{"formula": "double perovskite IrLuBa2O6", "case": "(100) face, O-terminated, with 2 Ba beneath", "xc": "r²SCAN", "vacuum work function [eV]": 2.55}
{"formula": "InPd2Ho2", "sg": "P4/mbm", "case": "(110) face, terminated by half a plane of Ho, with 2 In beneath and, on the other side, terminated by half a plane of Ho, with Pd beneath", "xc": "r²SCAN", "average surface energy of the two slab faces [J/m^2]": 1.37, "average isotropic surface stress (positive = tensile) [N/m]": 1.1}
{"formula": "AlRu3Sc4", "sg": "R-3m", "case": "(01-12) face, terminated by half a plane of Ru, with 2 Sc beneath", "xc": "r²SCAN", "vacuum work function [eV]": 3.72}
{"formula": "bismuth octaborate", "sg": "P-1", "case": "(101) face, B-terminated, with half a plane of O, half a plane of B, half a plane of O, O and O beneath, from the bulk band edges", "xc": "r²SCAN", "valence band maximum below the vacuum level [eV]": 6.61}